First-principles data

klockmannite CuSe, biaxial ε∥ = -1.5%, (0001) plane / MACE-MPA-0 (machine-learned potential) / energy relative to the unstrained cell 4.787 meV/atom / mean in-plane stress, positive in tension -2.550 GPa
HfZr3O8 (I-42m), +0.8% biaxial strain in the (110) plane / PET-OMAD-S (machine-learned potential) / energy relative to the unstrained cell 1.266 meV/atom / mean in-plane stress, positive in tension 2.228 GPa
ordered Cd0.5Zn0.5O (#156), biaxial ε∥ = -1.5%, (0001) plane / SevenNet-0 (machine-learned potential) / energy relative to the unstrained cell 2.964 meV/atom / mean in-plane stress, positive in tension -2.198 GPa
SnFe2PbO6 (#146), +4.5% [1-100]/[11-20] shear strain / PET-OMat-S (machine-learned potential) / energy relative to the unstrained cell 4.920 meV/atom / shear stress 2.774 GPa
AlSc6YN8 (#25), +1.5% [001]/[100] shear strain / MACE-MPA-0 (machine-learned potential) / energy relative to the unstrained cell 0.946 meV/atom / shear stress 1.744 GPa
ordered Ta0.5Nb0.5P (#44), +3% strain applied along the [010] axis / r²SCAN / energy relative to the unstrained cell 11.43 meV/atom / uniaxial stress, positive in tension 7.651 GPa
ordered Sc0.875In0.125N (#10), -2.4% strain applied along the [001] axis / PET-OMAD-S (machine-learned potential) / energy relative to the unstrained cell 7.607 meV/atom / uniaxial stress, positive in tension -8.862 GPa
Li2GeO3 (#36), under biaxial strain of -2.4% in the (001) plane, other dimensions fixed / rigid-ion Morse (force field) / energy relative to the unstrained cell 6.398 meV/atom / mean in-plane stress, positive in tension -4.333 GPa
W2C (Pbcn), +1.6% uniaxial strain along [001], other dimensions held / PET-OMat-S (machine-learned potential) / energy relative to the unstrained cell 4.790 meV/atom / uniaxial stress, positive in tension 7.397 GPa
Zr3TiO8 (I-42m), -2% biaxial strain in the (110) plane / GGA-PBEsol / energy relative to the unstrained cell 4.206 meV/atom / mean in-plane stress, positive in tension -3.387 GPa
ordered W0.75Mo0.25S2 (#187), biaxial ε∥ = -3%, (0001) plane / PBE+D3(BJ) / energy relative to the unstrained cell 31.56 meV/atom / mean in-plane stress, positive in tension -10.05 GPa
ordered Hf0.5Ti0.5O2 (#119), biaxial ε∥ = -1.2%, (001) plane / PET-MAD-S 1.6 (machine-learned potential) / energy relative to the unstrained cell 3.177 meV/atom / mean in-plane stress, positive in tension -3.319 GPa
ordered InP0.5As0.5 (#160), under biaxial strain of +2.4% in the (0001) plane, other dimensions fixed / r²SCAN+rVV10 (remark: doubtful: it includes the strain energy of another functional's geometry) / energy relative to the unstrained cell 33.93 meV/atom
Ni3Fe2Mn (#47), biaxial ε∥ = -3.6%, (100) plane / GGA-PBEsol (remark: doubtful) / energy relative to the unstrained cell 39.24 meV/atom
low cristobalite (SiO2), biaxial ε∥ = -1%, (100) plane / PW91 / energy relative to the unstrained cell 0.694 meV/atom / mean in-plane stress, positive in tension -0.671 GPa
AgPtMo2 (#25), under uniaxial strain of -3.6% in the [010] direction, other dimensions fixed / EAM (force field) / energy relative to the unstrained cell 16.78 meV/atom / uniaxial stress, positive in tension -9.170 GPa